First-principles data

Crystal; Space group; Functional; Result
Cs2LiWF6; Pmmn; r²SCAN+U; "m*_DOS (electrons) 0.31 m₀; CB effective density of states at 300 K 4.4e+18 cm⁻³; gap to the next-higher conduction band in the same spin channel 0.95 eV; energy distance to the bottom of the conduction band of opposite spin 0.47 eV; hole effective mass 17 m₀; valence-band density-of-states effective mass 12 m₀"
La2RhCu; Amm2; r2SCAN; "reflection dip wavelength λ_dip 410 nm; reflectivity at the dip wavelength 48 %"
Zn13Ga3; Amm2; r2SCAN; "nearest-neighbour Ga–Ga distance 2.51 Å; nearest-neighbour Zn–Zn distance 2.51 Å; shortest Zn–Ga bond length 2.52 Å"
Bi2ScAlO6; P21/c; r2SCAN; energy separation between the two highest valence bands 0.00 eV